crystal	space group	system	method	remark	defect relaxation volume in charge state -1 at EF = E_VBM [Å3]	Ω_rel for q = -1 with EF at the conduction-band minimum [Å3]	rate of change of the formation energy with equibiaxial tensile strain in (001), charge -1, Fermi level at the top of the valence band [meV/%]	min ∂E_form/∂ε for uniaxial stress along tetragonal [100], tension positive, minimum taken over orientations, charge state q = -1, εF = VBM [meV/%]	max ∂E_form/∂ε for uniaxial stress along tetragonal [100], tension positive, maximum taken over orientations, charge state q = -1, εF = VBM [meV/%]
CuAu-I ordered InGaAs2	#115	V_Ga defect, an ordered alloy, in its lowest form at each charge	r²SCAN	the spin is unsure; not checked against measurements	-13.9	-29.3	48	-1	49